| formula | symmetry | method | result |
|---|---|---|---|
| rubidium sodium thulium chloride (Rb2NaTmCl6) | Fm-3m | r2SCAN+rVV10 | valence-band separation Ev1 − Ev2 0.00 eV |
| Sr4Cu2WMoO12 | P4/m | DFT-r2SCAN | incompressibility 141 GPa |